rhombohedral GaAl2B2N5 in R3m, R3m order with 0% unlike pairs
functional: HSEsol
remark: doubtful: it includes the strain energy of another functional's geometry
ΔE relative to the R3m ordered structure (25% unlike pairs): -9.495 meV/atom